DFT results

Formula	Symmetry	Case	Method	Remark	Result
monoclinic hafnium dioxide	No. 14	(F<sub>O</sub>–Sr<sub>Hf</sub>) defect complex, charge 0, spin 1/2, on the O site with 3 Hf at a mean 2.08 Å, about C1 symmetry, nucleus: O with 1 O at 2.09 Å and 4 Hf at 2.19 to 2.43 Å, 2.09 Å from the atom with the most spin	HSE06	this charge is never the stable one	isotropic ¹⁷O hyperfine coupling a -80.3 MHz; axial ¹⁷O hyperfine coupling b (A∥ = a + 2b) -66.5 MHz; quadrupole coupling eQVzz/h of ¹⁷O -6.24 MHz; field-gradient asymmetry η 0.05; net spin on the atom (in its Voronoi cell) 0.406 electrons; net s spin on the atom (in its PAW sphere) 0.012 electrons
iridium	No. 225	(100) cleavage through a layer of interstitial H, 13.54 H per nm² or 1 per primitive cell of the plane, neutral cell, cut between atomic planes 1.92 Å apart	r²SCAN	-	traction (at a rigid opening of 0.25 Å) 18.5 GPa; traction (at a rigid opening of 0.45 Å) 21.6 GPa; traction (at a rigid opening of 0.65 Å) 19.1 GPa; traction (at a rigid opening of 0.9 Å) 14.0 GPa; traction (at a rigid opening of 1.4 Å) 6.03 GPa; traction (at a rigid opening of 2.2 Å) 2.03 GPa
V2N	P-31m	B trapped at a vacancy of N, the lowest of the inequivalent N sites, B next to 6 V	r²SCAN	-	vibrational energy ħω of B in the fixed host (lowest of three modes) 85 meV; vibrational energy ħω of B in the fixed host (middle of three modes) 89 meV; vibrational energy ħω of B in the fixed host (highest of three modes) 89 meV
amorphous In-Ga-Zn oxide (In:Ga:Zn = 1:4:1)	-	O atom (bonded to 1 In, 2 Ga and 1 Zn; 3.20 Å from the defect) at interstitial H (charge -1; as a hydroxyl; nearest metals Ga at 2.5 Å, Ga at 2.6 Å, In at 2.8 Å, Ga at 2.8 Å and Ga at 3.6 Å)	LAK on r²SCAN geometries	such values missed their lab check; a learned potential made the glass; metals trap two of the electrons, and in HSE06 such forms are almost never as stable as charge +1	quadrupole coupling C_Q of ¹⁷O -1.89 MHz
amorphous Ga-Zn oxide (Ga:Zn = 2:1)	-	Ga atom (with a share of the trapped electrons; neighbours O at 1.86, 1.95 and 2.01 Å; nearest metal Zn at 2.42 Å; 1.7 Å from the defect) at an O vacancy with one H 2.3 Å away (charge -1; as H on metal; the missing O was bonded to 2 Ga and 1 Zn; the metals nearest to the vacant site are Zn at 1.2 Å, Ga at 1.7 Å, Ga at 2.5 Å, Ga at 3.0 Å and Ga at 3.1 Å)	HSE06 ΔSCF on r²SCAN geometries	not checked against measurements; a learned potential made the glass; metals trap two of the electrons; without the cell's charged background, about 0.2 eV higher per unit of positive charge	core-level Ga 2p binding-energy shift (relative to its element's mean in the defect-free film) -0.68 eV
amorphous oxide of In and Ga in the atomic ratio 2:1	-	Ga atom (neighbours O at 1.90, 1.91, 1.97 and 2.02 Å; H at 1.72 Å; nearest metal Ga at 3.11 Å; 1.72 Å from the defect) at an O vacancy with one H 4.4 Å away (charge +1; as H on metal; the missing O was bonded to 1 In and 2 Ga; the metals nearest to the vacant site are Ga at 2.1 Å, Ga at 2.5 Å, In at 2.7 Å, In at 3.1 Å and Ga at 3.2 Å)	HSE06 ΔSCF on r²SCAN geometries	not checked against measurements; a learned potential made the glass; without the cell's charged background, about 0.2 eV higher per unit of positive charge	core-level Ga 2p binding-energy shift (relative to its element's mean in the defect-free film) 0.01 eV
reaction Ru(dmbd)(CO)3* → Ru(dmbd)(CO)2* + CO* on Al-terminated RuAl(100) precovered with 22.3 Ru per nm²	-	1.61 nm² cell, dmbd: 2,3-dimethylbutadiene	r²SCAN+rVV10//rev-vdW-DF2	the same calculation in rev-vdW-DF2 missed its lab check on clean surfaces' barriers; may include the slab's own magnetism; the search may have missed a lower arrangement of the layer; it binds differently on the clean surface	energy of the transition state less that on the clean surface, both relative to the gas -4.87 eV
Mg diffusion along the Σ5(210)[001] STGB in fcc Rh	-	-	GGA-PBEsol	the same calculation in r2SCAN missed its lab check	segregation energy from its most stable site in bulk Rh (negative if bound) -0.53 eV